Calculated properties

Al1 In1 N2 in Pmc2_1 / r2SCAN / D_calc 5.52 g/cm^3 / energy above the lowest-energy combination of other phases 39 meV/atom / crystal binding energy relative to isolated atoms 4.72 eV atom⁻¹
double perovskite Y2NiMnO6 / r2SCAN+U / D_calc 5.93 g/cm^3 / energy above the lowest-energy combination of other phases -33 meV/atom
Fe1 Ga5 Mn4 in P4/mmm / r2SCAN / D_calc 7.48 g/cm^3 / energy above the lowest-energy combination of other phases 17 meV/atom / crystal binding energy relative to isolated atoms 3.37 eV atom⁻¹ / total density of states (TDOS) at EF 0.39 per eV per atom
Sc4NiRh in I422 / r2SCAN / D_calc 4.85 g/cm^3 / energy above the lowest-energy combination of other phases 42 meV/atom / crystal binding energy relative to isolated atoms 4.86 eV atom⁻¹ / total density of states (TDOS) at EF 1.11 per eV per atom
Nd2O3 in P-3m1 / HSE06 / D_calc 7.25 g/cm^3 / energy above the lowest-energy combination of other phases 27 meV/atom [observed: density 7.28 g/cm³ (hexagonal)]
Ca1 Hf4 N5 in I4/m / r2SCAN / D_calc 11.47 g/cm^3 / energy above the lowest-energy combination of other phases 44 meV/atom / crystal binding energy relative to isolated atoms 6.99 eV atom⁻¹ / total density of states (TDOS) at EF 0.23 per eV per atom
Li5InS4 in Pmmn / r2SCAN+rVV10 / D_calc 2.43 g/cm^3 / energy above the lowest-energy combination of other phases 31 meV/atom / crystal binding energy relative to isolated atoms 3.63 eV atom⁻¹
Bi1 Pr4 Te3 in I4/mmm / r2SCAN+rVV10 / D_calc 7.23 g/cm^3 / energy above the lowest-energy combination of other phases -1 meV/atom / total density of states (TDOS) at EF 0.49 per eV per atom
Mg1 S5 Zn4 in I-4 / r2SCAN / D_calc 3.67 g/cm^3 / energy above the lowest-energy combination of other phases 13 meV/atom / crystal binding energy relative to isolated atoms 3.34 eV atom⁻¹
Cu2 Se3 in Fdd2 / B3LYP / D_calc 4.86 g/cm^3 / energy above the lowest-energy combination of other phases 124 meV/atom
Sc3 Se2 Si1 in Immm / r2SCAN / D_calc 4.33 g/cm^3 / energy above the lowest-energy combination of other phases -1 meV/atom / crystal binding energy relative to isolated atoms 5.18 eV atom⁻¹ / total density of states (TDOS) at EF 0.32 per eV per atom
Bi4 S3 Te3 in R3m / rev-vdW-DF2 / D_calc 7.21 g/cm^3 / energy above the lowest-energy combination of other phases 10 meV/atom
B2 LiMg in Pm-3m / r2SCAN / D_calc 1.29 g/cm^3 / energy above the lowest-energy combination of other phases -3 meV/atom / crystal binding energy relative to isolated atoms 1.70 eV atom⁻¹ / total density of states (TDOS) at EF 0.39 per eV per atom
Ag6 Ca3 In5 in Immm / r2SCAN / D_calc 6.91 g/cm^3 / energy above the lowest-energy combination of other phases 19 meV/atom / crystal binding energy relative to isolated atoms 2.87 eV atom⁻¹ / total density of states (TDOS) at EF 0.41 per eV per atom
Bi2 Rh1 Sr1 in Immm / r2SCAN+rVV10 / D_calc 9.33 g/cm^3 / energy above the lowest-energy combination of other phases 36 meV/atom / crystal binding energy relative to isolated atoms 3.79 eV atom⁻¹ / total density of states (TDOS) at EF 0.48 per eV per atom
LaAgCdAs2 in P3m1 / r2SCAN+rVV10 / D_calc 7.06 g/cm^3 / crystal binding energy relative to isolated atoms 3.80 eV atom⁻¹
Ca2LaSbO6 in P21/c / r2SCAN / D_calc 5.18 g/cm^3 / energy above the lowest-energy combination of other phases 64 meV/atom / crystal binding energy relative to isolated atoms 5.62 eV atom⁻¹
AgZnGaSe3 in C2221 / r2SCAN / D_calc 5.51 g/cm^3 / energy above the lowest-energy combination of other phases 13 meV/atom / crystal binding energy relative to isolated atoms 3.09 eV atom⁻¹
Bi1 Fe1 Mg2 O6 in R3 / r2SCAN+U / D_calc 6.11 g/cm^3 / energy above the lowest-energy combination of other phases 21 meV/atom
O5 Sc2 Si1 in C2/c / r2SCAN / D_calc 3.41 g/cm^3 / energy above the lowest-energy combination of other phases -1 meV/atom / crystal binding energy relative to isolated atoms 6.94 eV atom⁻¹ [observed: O5 Sc2 Si1 (monoclinic C2/c): density 3.52 g/cm³ (single crystal)]
cubic BaZrO3 in Pm-3m / r2SCAN / D_calc 6.18 g/cm^3 / energy above the lowest-energy combination of other phases -52 meV/atom / crystal binding energy relative to isolated atoms 6.85 eV atom⁻¹ [observed: density 6.26 g/cm³ (pycnometry)]
InAl2N3 in Cmc21 / r2SCAN / D_calc 4.92 g/cm^3 / energy above the lowest-energy combination of other phases 8 meV/atom / crystal binding energy relative to isolated atoms 5.10 eV atom⁻¹
Sr2Pt2Cd in Immm / r2SCAN+rVV10 / D_calc 9.20 g/cm^3 / energy above the lowest-energy combination of other phases -7 meV/atom / crystal binding energy relative to isolated atoms 4.27 eV atom⁻¹ / total density of states (TDOS) at EF 0.45 per eV per atom
Ba1 In3 Pd2 in P6/mmm / r2SCAN / D_calc 8.02 g/cm^3 / energy above the lowest-energy combination of other phases 47 meV/atom / crystal binding energy relative to isolated atoms 3.51 eV atom⁻¹ / total density of states (TDOS) at EF 0.58 per eV per atom
rhombohedral Al4C3 in R-3m / r2SCAN / D_calc 2.98 g/cm^3 / energy above the lowest-energy combination of other phases -208 meV/atom [observed: density 2.99 g/cm³ (specific gravity)]
cubic Ag2MoO4 / r2SCAN / D_calc 6.21 g/cm^3 / energy above the lowest-energy combination of other phases -25 meV/atom / crystal binding energy relative to isolated atoms 4.56 eV atom⁻¹ [observed: density 6.18 g/cm³ (cubic, 298 K)]
C5 Lu4 Ni2 in Pmm2 / r2SCAN / D_calc 10.06 g/cm^3 / energy above the lowest-energy combination of other phases -21 meV/atom / crystal binding energy relative to isolated atoms 6.36 eV atom⁻¹ / total density of states (TDOS) at EF 0.20 per eV per atom
La2CoC in Immm / r2SCAN / D_calc 5.85 g/cm^3 / energy above the lowest-energy combination of other phases 5 meV/atom / crystal binding energy relative to isolated atoms 5.24 eV atom⁻¹ / total density of states (TDOS) at EF 0.77 per eV per atom
Na1 O3 W1 in Pm-3m / r2SCAN / D_calc 7.27 g/cm^3 / energy above the lowest-energy combination of other phases 4 meV/atom / crystal binding energy relative to isolated atoms 5.80 eV atom⁻¹ / total density of states (TDOS) at EF 0.19 per eV per atom
Zn2Cr5(PO4)6 in P-1 / r2SCAN+U / D_calc 3.95 g/cm^3 / energy above the lowest-energy combination of other phases 0 meV/atom
K2BaO2 in P-3m1 / r2SCAN / D_calc 3.87 g/cm^3 / energy above the lowest-energy combination of other phases 40 meV/atom / crystal binding energy relative to isolated atoms 3.65 eV atom⁻¹
As4 Rb2 Zn5 in Cmcm / r2SCAN+rVV10 / D_calc 5.55 g/cm^3 / energy above the lowest-energy combination of other phases -7 meV/atom / crystal binding energy relative to isolated atoms 2.47 eV atom⁻¹